At the r2SCAN+rVV10//rev-vdW-DF2 level, the reaction Mo(N(CH3)2)4* → Mo(N(CH3)2)3* + N(CH3)2* on Mo(110) precovered with 5.7 CH3 per nm² (cell cross-section 1.75 nm^2) (remark: the same calculation in rev-vdW-DF2 missed its lab check on clean surfaces' barriers) shows an activation energy (Ea) relative to the adsorbed reactant state of 0.44 eV and a TS energy shift, covered minus clean surface, gas-referenced of 3.99 eV.